Computed values

DFT-r2SCAN predicts that HfZrAl (Pm) has an average DOS within approximately ±0.4 eV of the Fermi level of 0.674 states/eV per atom, a maximum zone-centre phonon frequency ω_max of the modelled cell of 333.8 cm-1 and a ΔH_mix relative to Zr₂Al (P-62m) and Hf₂Al (P-62m) of 14.13 meV/atom.

DFT-HSE06 gives VRhSb (F-43m) (pressure: 7.5 GPa) a cell volume per atom of 17.6 A^3/atom.

DFT-r2SCAN gives Li₂MgGeS₂Se₂ (C2) a low-frequency dielectric constant of 7.0.

HSE12 predicts that YLaCu (Cmcm) (remark: without LO-TO splitting) has a highest-frequency Γ mode without LO–TO splitting of 138 cm-1.

TASK gives In2SbN (P-4m2) a calculated band gap E_g of 0.00 eV.

MACE-MPA-0 (machine-learned potential) gives NaGaSiO₄ (I-4) a frequency of the lowest Γ-point optical mode (negative values denote imaginary frequencies) of 112.8 cm-1.

DFT-HSE06 predicts that MgCdCuInSe₄ (Cm) has a ΔH_mix relative to Mg₂CuInSe₄ (Cm) and Cd₂CuInSe₄ (Cm) of -0.166 meV/atom.

PET-OMAD-S (machine-learned potential) gives BaSr₂Mg (P4mm) a cell volume per atom of 45.6 A^3/atom.

DFT-HSE06 predicts that CdPb3Se3Te (R3m) has a ΔH_f of -0.49 eV/atom.

DFT-r2SCAN predicts that CuCoZnGa (F-43m) has a calculated band gap E_g of 0.00 eV.

DFT-HSE06 predicts that ordered Sc₀.₇₅In₀.₂₅N (Cmmm) has a calculated E_g^dir of 1.853 eV.

PET-MAD-S 1.6 (machine-learned potential) predicts that NbV₄Ge (Cmmm) has a ΔH_f of -0.16 eV/atom.

DFT-r2SCAN predicts that β-cristobalite SiO2 (I-42d) (+4.5% shear strain between [110] and [001]) has a strain energy per atom of 2.458 meV/atom and a shear stress component of 1.131 GPa.

DFT-r2SCAN gives CoCuAl (I4mm) (-1.2% uniaxial strain along [110]) a cell volume per atom of 11.5 A^3/atom.

WC predicts that Zr2Ti2PbSb (I4mm) (remark: doubtful: it includes the strain energy of another functional's geometry) has a ΔH_f of -0.46 eV/atom.

MACE-MPA-0 (machine-learned potential) gives LaTaAs2 (R-3m) a bulk modulus B of 93 GPa.

PET-OMAD-S+D3(BJ) (machine-learned potential) gives GeSi7C8 (P-4m2) a bulk modulus B of 216 GPa.

PET-MAD-S 1.6 (machine-learned potential) predicts that AlSb3S2Se4 (Cm) (remark: without LO-TO splitting) has a highest-frequency Γ mode without LO–TO splitting of 470 cm-1.

PET-OMat-S (machine-learned potential) predicts that YRh₃Al₂ (P6/mmm) has a bulk modulus B of 142 GPa.

DFT-r2SCAN gives AuRh (P-6m2) a cell volume per atom of 15.8 A^3/atom.

Measurements on InGaZnO4 (amorphous) find an electron mobility of 10 cm²/(V s) (298 K, film deposited at room temperature), an electron mobility of 15 cm²/(V s) (Hall mobility, high-quality film, as deposited, 3-5e19 carriers per cm3) and an electron mobility of 19 cm²/(V s) (Hall mobility, high-quality film, annealed at 400 C). PBEsol on HSE06 bands + spin-orbit coupling predicts that InGaZnO4 (R3m) has a directionally averaged electron mobility at 300 K of 331.4 cm2/V·s, an electron mobility in the ab plane at 300 K of 350.3 cm2/V·s and an electron mobility (∥ c, 300 K) of 293.6 cm2/V·s.

HSE03 predicts that CoPdSn₄ (P4/mmm) (remark: without LO-TO splitting) has a highest-frequency Γ mode without LO–TO splitting of 189 cm-1.

DFT-PBEsol gives CsBiF₄ (P4/mmm) (remark: doubtful) a hole effective mass (harmonic mean over directions) of 4.300 mₑ.

DFT-PBEsol gives Ba₂Zn₃Sn (Pmm2) an electrical resistivity at 300 K of 71.4 μΩ cm.

SevenNet-0 (machine-learned potential) predicts that Ir₃Ga₂Al (P4/mmm) has a cell volume per atom of 14.2 A^3/atom.

MACE-MPA-0 (machine-learned potential) predicts that Cd3SnSe2Te2 (Fmm2) has a cell volume per atom of 27.7 A^3/atom.

DFT-PBEsol gives LaRu₂Al₂ (I4/mmm) (remark: doubtful: the cell is unstable against strain in DFT) a C11 of 130.2 GPa, a C12 of 151.0 GPa, a C13 of 64.04 GPa, a C33 of 167.7 GPa and a C44 of 9.97 GPa.

DFT-r2SCAN gives ZrSc₂Pt₃Pd₃In₃ (Imm2) an average DOS within approximately ±0.4 eV of the Fermi level of 0.486 states/eV per atom.

mBJ gives Ra₃SrS₄ (Cmmm) (remark: doubtful) an effective mass of electrons of 0.54 mₑ.

DFT-HSE06 predicts that ScPt2Zn3 (P6/mmm) has a C33 of 283.0 GPa, a C44 of 47.02 GPa, a Hill-averaged Poisson ratio of 0.336, a longitudinal wave velocity of the polycrystalline aggregate of 4.385 km/s, a transverse elastic wave velocity in the polycrystal of 2.178 km/s and an elastic Debye temperature θ_D of 286.8 K.

DFT-PBEsol gives Ti₄GeC₂S (P-6m2) a bulk modulus B of 178 GPa.

HSE12 predicts that GaB3As4 (R3m) (at 10 GPa) (remark: doubtful) has a calculated band gap E_g of 0.34 eV.